Calculated properties

[TASK] interstitial H atom near the interface of a GeO2 layer on Ge(111), 5.8 Å inside a-GeO2 from interface 1, O coordination number 1 (q = +1) and 1 (q = -1) (remark: one site in one model; a metastable level in HSE06; includes a wider rearrangement of the stack; the H stays a proton, with its electrons on the stack's own atoms; the same calculation in HSE06 missed its lab check): 0/-1 CTL with respect to the VBM of Ge = 0.26 eV